Computed values

With DFT-HSE06, we obtain for an O vacancy with 2 N in place of 2 O beside it near the interface of amorphous Al2O3 on bixbyite In2O3(001) (site in bixbyite In₂O₃, depth 0.0 Å, origin at interface 1) (remark: one site in one model; one charge is only metastable; includes a wider rearrangement of the stack; this method missed its lab check) a transition level above valence band of bixbyite In2O3 (+4/+3) of 2.82 eV and a transition level above valence band of bixbyite In2O3 (+3/+2) of 3.06 eV.